DFT results

| formula | space group | case | functional | remark | result |
|---|---|---|---|---|---|
| In2 La3(010) surface | No. 71 | 7.4 Å slab | PBEsol | - | electron work function 4.04 eV |
| Co1 Fe4 Ni1 Pd2 | No. 123 | neutral Ni vacancy defect, supercell size: 32 atoms | PBEsol | - | N(E) within ~0.4 eV of EF 0.994 states/eV per atom; spin polarization near the Fermi level -45.45 %; cell spin magnetic moment 54.35 μ_B; highest spin magnetic moment among all atomic sites 2.809 μ_B |
| As5 Bi3 Se12 | No. 6 | - | HSE06 | - | volume 28.7 Å³/atom |
| Al2 Ga1 Li3 O6 | No. 12 | - | AK13 | - | one-third of the trace of the high-frequency dielectric tensor 2.960; static refractive index n(0) averaged over directions 1.720 |
| MgZr4InC2 | P-6m2 | neutral Mg vacancy, 32-atom cell | r2SCAN | - | avg. 1NN radial relaxation around the defect (+ outward, − inward) 0.004 Å; maximum host-atom displacement 0.065 Å |
| Cu3 Ga2 Sc1 | No. 194 | - | SOGGA | - | N(E) within ~0.4 eV of EF 0.362 states/eV per atom |
| Nb14 Pt1 Ru1 | No. 65 | neutral Pt antisite on the Nb site (site 2 of 6), supercell size: 32 atoms | PBEsol | - | N(E) within ~0.4 eV of EF 0.817 states/eV per atom |
| Co5 Ir4(110) surface | No. 139 | 11.0 Å slab | HSE06 | - | calculated electronic band gap 0.00 eV |
| hexagonal zinc selenide | - | Mn atom occupying a Zn lattice site, sublattice concentration 1/18 | PBEsol+DMFT | - | highest long-lived on-site d-electron moment in the paramagnetic (PM) phase 4.805 μ_B; max. instantaneous d moment 4.825 μ_B |
| hafnium triselenide | No. 11 | Ru atom occupying a Se lattice site (site 3 of 3), sublattice concentration 1/24 | rVV10 | - | N(E) within ~0.4 eV of EF 0.291 states/eV per atom |
| ZnCuO2 | P4/mmm | - | vdW-DF3-opt2 | - | N(E) within ~0.4 eV of EF 0.368 states/eV per atom; G_VRH 54.25 GPa; polycrystalline Young's modulus (Hill) 148.5 GPa; E_mix (ref. ZnO and CuO, both Fm-3m) -0.072 meV per atom; Poisson's ratio (Hill) 0.368; speed of sound (longitudinal, polycrystalline) 6.112 km s⁻¹ |
| C2 Si1 Zr1 | No. 156 | Ta atom occupying a Zr lattice site, sublattice concentration 1/9 | r2SCAN | doubtful | energy of substitution 0.57 eV |
| CaRuO4 | I41/amd | La substituting for Ca, 1 in 6 | r²SCAN+rVV10 | - | energy of substitution -1.47 eV |
| A15 Nb3Si | No. 223 | - | r²SCAN+rVV10 | - | N(E) within ~0.4 eV of EF 1.023 states/eV per atom |
| C6 Nb5 Ta1 | No. 164 | - | PBEsol | - | N(E) within ~0.4 eV of EF 0.346 states/eV per atom |
| Ir2 Ru1 Ti4 | No. 2 | - | r2SCAN | - | volume 14.8 Å³/atom |